Calculated properties

- Ge<sub>4</sub>Sc<sub>2</sub>Zr<sub>3</sub>(010) surface (Pnma, orthorhombic), slab: large: the study of adsorption in BEEF-vdW (on RPBE's structures) BEEF-vdW ensemble spread in ΔE<sub>ads</sub>(CO) 0.20 eV
- NZr<sub>2</sub>(110) surface (P4<sub>2</sub>/mnm, tetragonal): the study of adsorption in BEEF-vdW (on RPBE's structures) BEEF-vdW ensemble spread in ΔE<sub>ads</sub>(CO) 0.20 eV
- B<sub>2</sub>Mo<sub>2</sub>Ru(221) surface (Pnnm, orthorhombic): the study of adsorption in BEEF-vdW (on RPBE's structures) BEEF-vdW ensemble spread in ΔE<sub>ads</sub>(CO) 0.13 eV
- Cu<sub>2</sub>PdTi<sub>2</sub>(110) surface (Immm, orthorhombic), slab: large: the study of adsorption in BEEF-vdW (on RPBE's structures) BEEF-vdW ensemble spread in ΔE<sub>ads</sub>(CO) 0.18 eV
- half-Heusler RhSbTi(110) surface (F-43m, cubic): the study of adsorption in BEEF-vdW (on RPBE's structures) BEEF-vdW ensemble spread in ΔE<sub>ads</sub>(CO) 0.14 eV
- CGaTa<sub>3</sub>(130) surface (Cmcm, orthorhombic): the study of adsorption in BEEF-vdW (on RPBE's structures) BEEF-vdW ensemble spread in ΔE<sub>ads</sub>(CO) 0.22 eV
- BaPtSb(10-11) surface (P-6m2, hexagonal): the study of adsorption in BEEF-vdW (on RPBE's structures) BEEF-vdW ensemble spread in ΔE<sub>ads</sub>(CO) 0.18 eV
- W(110) surface, slab: large: the study of adsorption in BEEF-vdW (on RPBE's structures) BEEF-vdW ensemble spread in ΔE<sub>ads</sub>(CO) 0.12 eV
- Zr2NbC3 (Pnma), (010) surface, slab: large: the study of adsorption in BEEF-vdW (on RPBE's structures) BEEF-vdW ensemble spread in ΔE<sub>ads</sub>(CO) 0.30 eV
- CuLi<sub>6</sub>Pt<sub>2</sub>(10-10) surface (P6/mmm, hexagonal), slab: large: the study of adsorption in BEEF-vdW (on RPBE's structures) BEEF-vdW ensemble spread in ΔE<sub>ads</sub>(CO) 0.28 eV
- Sr2Rh3P3 (Immm), (001) surface: the study of adsorption in BEEF-vdW (on RPBE's structures) BEEF-vdW ensemble spread in ΔE<sub>ads</sub>(CO) 0.22 eV
- Ti2Zn2Al (Cmmm), (111) surface: the study of adsorption in BEEF-vdW (on RPBE's structures) BEEF-vdW ensemble spread in ΔE<sub>ads</sub>(CO) 0.15 eV
- AlB2-type TiB2 (P6/mmm), (10-10) surface, slab: large: the study of adsorption in BEEF-vdW (on RPBE's structures) BEEF-vdW ensemble spread in ΔE<sub>ads</sub>(CO) 0.18 eV